DFT results

With hybrid DFT (HSE06), we obtain for H_i in cubic BAs (remark: shallow levels aren't counted) an upper limit of the stable charge-state range of 1 e and a min. stable charge state of -1 e.

Calculations on the V_In–O_P pair in zinc-blende InP with hybrid DFT (HSE06) (remark: O_P–v_In(+2) can rearrange into a lower defect; O_P–v_In can rearrange into a lower defect; the host may rearrange around O_P–v_In(+2); shallow levels aren't counted) yield an upper limit of the stable charge-state range of 2 e.

With hybrid DFT (HSE06), we obtain for the S_N–F_N pair in alpha-GaN (remark: shallow levels aren't counted) an upper limit of the stable charge-state range of 3 e and a min. stable charge state of 1 e.

With hybrid DFT (HSE06), we obtain for the V_O–La_Hf pair in baddeleyite-type HfO2 (remark: shallow levels aren't counted) an upper limit of the stable charge-state range of 2 e and a min. stable charge state of -2 e.

Calculations on the V_W–Re_W pair in 2H-WS2 [P63/mmc, No. 194] with hybrid DFT (HSE06) (remark: shallow levels aren't counted) yield an upper limit of the stable charge-state range of 0 e.

Calculations on the V_Si–Ga_Si pair in 4H-SiC with hybrid DFT (HSE06) (remark: Ga_Si–v_Si(0) can rearrange into a lower defect; Ga_Si–v_Si can rearrange into a lower defect; shallow levels aren't counted) yield an upper limit of the stable charge-state range of 0 e.

Calculations on the Ta_Hf–La_Zr pair in ordered Hf0.5Zr0.5O2 [Pc, No. 7] (ordered alloy) with hybrid DFT (HSE06) (remark: the host may rearrange around La_Zr–Ta_Hf(+2); shallow levels aren't counted) yield an upper limit of the stable charge-state range of 2 e.

Calculations on the Ti_Al–Sc_Al pair in w-AlN with hybrid DFT (HSE06) (remark: shallow levels aren't counted) yield an upper limit of the stable charge-state range of 1 e and a min. stable charge state of -1 e.

With hybrid DFT (HSE06), we obtain for the Si_B–C_N pair in BN [F-43m, No. 216] (remark: shallow levels aren't counted) an upper limit of the stable charge-state range of 1 e and a min. stable charge state of 0 e.

With hybrid DFT (HSE06), we obtain for the V_O–F_O pair in alpha-quartz SiO2 [P3221, No. 154] (remark: F_O–v_O(+3) may not be converged; shallow levels aren't counted) an upper limit of the stable charge-state range of 3 e.

With hybrid DFT (HSE06), we obtain for the Ge_Si–B_Si pair in β-Si3N4 (remark: shallow levels aren't counted) an upper limit of the stable charge-state range of 0 e.

With hybrid DFT (HSE06), we obtain for Se on As's site next to a vacancy of As in zinc-blende GaAs [F-43m] (remark: Se_As–v_As can rearrange into a lower defect; shallow levels aren't counted) an upper limit of the stable charge-state range of 2 e.

Calculations on Cl on S's site next to Re on Mo's site in 2H-MoS2 [P63/mmc] with hybrid DFT (HSE06) (remark: shallow levels aren't counted) yield an upper limit of the stable charge-state range of 2 e and a min. stable charge state of 0 e.

Calculations on the H_i–V_O pair in bixbyite Sc2O3 with hybrid DFT (HSE06) (remark: shallow levels aren't counted) yield an upper limit of the stable charge-state range of 3 e and a min. stable charge state of -1 e.

Calculations on the V_Zr–Ge_Zr pair in monoclinic ZrO2 [P21/c, No. 14] with hybrid DFT (HSE06) (remark: the host may rearrange around Ge_Zr–v_Zr(0); shallow levels aren't counted) yield an upper limit of the stable charge-state range of 0 e.

With hybrid DFT (HSE06), we obtain for the O_As–O_As pair in zinc-blende AlAs [F-43m, No. 216] (remark: shallow levels aren't counted) an upper limit of the stable charge-state range of 2 e.

Calculations on the V_Y–Hf_Y pair in cubic Y2O3 with hybrid DFT (HSE06) (remark: the host may rearrange around Hf_Y–v_Y(+2); shallow levels aren't counted) yield an upper limit of the stable charge-state range of 2 e.

With hybrid DFT (HSE06), we obtain for the Zr_Ga–Li_Ga pair in monoclinic Ga2O3 (remark: shallow levels aren't counted) an upper limit of the stable charge-state range of 2 e and a min. stable charge state of -1 e.

With hybrid DFT (HSE06), we obtain for Be on C's site next to interstitial H in C [Fd-3m] (remark: shallow levels aren't counted) an upper limit of the stable charge-state range of 0 e and a min. stable charge state of -1 e.

Calculations on the Pt_Si–C_Si pair in diamond cubic Si [Fd-3m, No. 227] with hybrid DFT (HSE06) (remark: shallow levels aren't counted) yield an upper limit of the stable charge-state range of 0 e and a min. stable charge state of -1 e.

With hybrid DFT (HSE06), we obtain for Mo on In's site next to interstitial H in bixbyite In2O3 [Ia-3] (remark: shallow levels aren't counted) an upper limit of the stable charge-state range of 4 e and a min. stable charge state of 2 e.

With hybrid DFT (HSE06), we obtain for B on Mg's site next to B on Mg's site in MgO [Fm-3m] (remark: shallow levels aren't counted) an upper limit of the stable charge-state range of 2 e and a min. stable charge state of -1 e.

Calculations on the Hf_Al–F_O pair in α-Al2O3 with hybrid DFT (HSE06) (remark: shallow levels aren't counted) yield an upper limit of the stable charge-state range of 2 e.

With hybrid DFT (HSE06), we obtain for the O_i–Sb_Si pair in zinc-blende Si0.5Ge0.5 [F-43m, No. 216] (ordered alloy) (remark: shallow levels aren't counted) an upper limit of the stable charge-state range of 1 e and a min. stable charge state of -1 e.